First-principles data

compound & theory & remark & lg(k$_{fwd}$/s⁻¹) at 200 °C & lg(k$_{fwd}$/s⁻¹) at 300 °C & lg(k$_{fwd}$/s⁻¹) at 400 °C & log10 k$_{b}$ (s⁻¹ per site, unit coverages) at 300 °C \\
\hline
SiF* dissociation to F* and Si* on the Mo(321) surface & harmonic transition-state theory on optB88-vdW//rev-vdW-DF2 & the same calculation in rev-vdW-DF2 missed its lab check on barriers & 7.5 & 8.4 & 9.0 & 2.3 \\
*Mo(HF)(NH)F → *Mo(NH)F + *HF on β-Mo$_{2}$N(001) (Mo/N-terminated) & harmonic transition-state theory on r²SCAN+rVV10//rev-vdW-DF2 & the same calculation in rev-vdW-DF2 missed its lab check on barriers & 9.6 & 10.3 & 10.7 & 9.6 \\